Crystal & Symmetry & Theory & Result \\
\hline
MnOsSi4 & #123 & MACE-MPA-0 (machine-learned potential) & bulk modulus 200 GPa \\
AgBr8CuGa2 & #5 & B3PW91 & calculated band gap 3.73 eV \\